Calculated properties

r²SCAN gives Er<sub>3</sub>Ni<sub>2</sub>Ga<sub>2</sub>Si<sub>2</sub> in Amm2 a volume of 17 Å3/atom.